## hafnium molybdate (P-3m1), -3.6% biaxial strain in the (0001) plane
vdW-DF results
calculated direct band gap: 3.126 eV

## MnCo2Al (Fm-3m), +1.6% biaxial strain in the (001) plane
r²SCAN+rVV10 results
V/N: 11.4 Å^3/atom